DFT results

formula, case, theory, remark, "Eb (positive if bound) vs. interstitial F 5.1 Å into amorphous InGaZnO4, EF at the valence band maximum of amorphous InGaZnO4 [eV]"
O vacancy with added F near the amorphous SiO2/amorphous InGaZnO4 interface, 3.3 Å from interface 1 on the amorphous InGaZnO4 side, r2SCAN, one site in one model; includes a wider rearrangement of the stack; a lower structure may be missing; not checked against measurements, 1.42